Simulation summary

HSE06 on r2SCAN geometries run on amorphous InGaZnO4 cooled from the melt at 270 K/ps, Ga atom (bonded to 4 O; 3.82 Å from the defect) at an O vacancy holding one H (charge +1; as H on metal; the missing O was bonded to 1 In and 3 Zn; nearest metals Zn at 1.9 Å, Zn at 1.9 Å, Zn at 2.3 Å, In at 2.4 Å and Ga at 3.6 Å) (remark: such values missed their lab check; a learned potential made the glass) finished: ⁷¹Ga quadrupolar coupling constant C_Q = 14.0 MHz
r2SCAN+rVV10 run on methylated amorphous SiO2 with 2.8 × 10¹⁴ Si-CH3/cm² and 1.4 × 10¹⁴ OH/cm² (SiOCH model), reaction O-H* + Ru(dmpd)2 → O-Ru(dmpd)* + Hdmpd (Ru(dmpd)2 = bis(2,4-dimethylpentadienyl)ruthenium), 1.45 nm² cell (remark: this method missed its lab check on barriers; one patch of a glass that a learned potential made; the saddle may be that of another motion; the slab may have a lower form) finished: activation barrier from the adsorbed state = 1.35 eV, energy of the transition state with respect to the separated reactants = 0.42 eV